Q: What does r2SCAN+D3(BJ) give for WReS2Te2 (space group P-3m1, No. 164)?
A: The electronic density of states near the Fermi level (within about 0.4 eV) is 0.372 states/eV per atom.

Q: What does r2SCAN meta-GGA give for ZrTi7Au2Ag2 (space group I4mm, No. 107) (+1.5% biaxial strain in the (001) plane)?
A: The strain along the (001) plane normal is -2.094 %.